Task: estimate the optB88-vdW//rev-vdW-DF2 result for N2_ad on the rhodium (111) facet already bearing Cp ligands at a surface density of 1.9 nm⁻² (slab cell with a surface area of 1.57 nm²) (remark: the same calculation in rev-vdW-DF2 missed its lab check on clean surfaces; the clean surface's cell may differ in width).
Answer: coverage-induced change in adsorption energy from the clean surface (positive if weaker) -0.01 eV

Q: What does r2SCAN+rVV10//rev-vdW-DF2 give for CH3CH2OH* on Ru(0001) at an acac precoverage of 2.5 nm⁻² (1.59 nm² cell, acac: acetylacetonate) (remark: the same calculation in rev-vdW-DF2 missed its lab check on clean surfaces; the clean surface's cell may differ in width)?
A: The coverage-induced change in adsorption energy from the clean surface (positive if weaker) is -0.05 eV.

Task: estimate the r2SCAN+rVV10//rev-vdW-DF2 result for (CH3)2NNH2 adsorbed on Mo(110) precovered with 10.7 NH per nm² (1.12 nm² cell) (remark: the same calculation in rev-vdW-DF2 missed its lab check on clean surfaces; it binds differently on the clean surface).
Answer: coverage-induced change in adsorption energy from the clean surface (positive if weaker) 1.30 eV

Task: estimate the RPBE//rev-vdW-DF2 result for SiH3SiHSiH3/iPr-amd-covered CoSi2(111) (Si-terminated, 1.3 iPr-amd/nm²) (1.49 nm² cell, iPr-amd: N,N'-diisopropylacetamidinate) (remark: the same calculation in rev-vdW-DF2 missed its lab check on clean surfaces; an adsorbed state may be short-lived; a bond is so stretched that an adsorbate may be little more than its pieces; the clean surface was searched harder than the layer; the clean surface's cell may differ in width).
Answer: coverage-induced change in adsorption energy from the clean surface (positive if weaker) 1.63 eV

Task: estimate the optB88-vdW//rev-vdW-DF2 result for H2O adsorbed on Ir(111) already carrying 7.8 CO adsorbates per square nanometre (slab cell with a surface area of 1.03 nm²) (remark: the same calculation in rev-vdW-DF2 missed its lab check on clean surfaces; it binds differently on the clean surface).
Answer: coverage-induced change in adsorption energy from the clean surface (positive if weaker) 0.20 eV